| crystal | symmetry | theory | ΔH_f [eV/atom] |
|---|---|---|---|
| C4 Nb1 Si1 V2 | P3m1 | r2SCAN+D3(BJ) | -0.02 |
| Al3 Ru4 Ti1 | I4/mmm | GGA-PBEsol | -0.70 |